Pd3AuB (Amm2, No. 38) by DFT-r2SCAN → DOS(EF) 0.33 per eV per atom
YMgPd4Ga2 (P4/mmm) by DFT-r2SCAN → DOS(EF) 0.46 per eV per atom
TiPd5Al (P4/mmm, No. 123) by DFT-r2SCAN → DOS(EF) 0.20 per eV per atom
Sr5Ca3MnFe7O24 (Cm) by r²SCAN+U → DOS(EF) 0.097 per eV per atom
B1 lanthanum monotelluride by r²SCAN+rVV10 → DOS(EF) 0.69 per eV per atom
Sc3SnN (Pm-3m, No. 221) by DFT-r2SCAN → DOS(EF) 0.57 per eV per atom
cementite-type triiron boride by DFT-r2SCAN → DOS(EF) 0.43 per eV per atom
NiPd9Cu2 (P4/mmm) by DFT-r2SCAN → DOS(EF) 1.06 per eV per atom
La4NiZn3 (P4/mmm) by DFT-r2SCAN → DOS(EF) 0.86 per eV per atom
ScMg2Rh5P2 (P4/mbm, No. 127) by DFT-r2SCAN → DOS(EF) 0.32 per eV per atom
Sc3RuZn2 (Cmmm, No. 65) by DFT-r2SCAN → DOS(EF) 0.43 per eV per atom
Zr5C3N2 (R-3m, No. 166) by DFT-r2SCAN → DOS(EF) 0.21 per eV per atom
Ca2Pd3ZnAs4 (P-4m2) by DFT-r2SCAN → DOS(EF) 0.38 per eV per atom
Sr2LaMg (P4mm) by DFT-r2SCAN → DOS(EF) 0.78 per eV per atom
LaNiSi (P-6m2, No. 187) by DFT-r2SCAN → DOS(EF) 0.73 per eV per atom
Ca3Au9Sn2 (Immm, No. 71) by DFT-r2SCAN → DOS(EF) 0.34 per eV per atom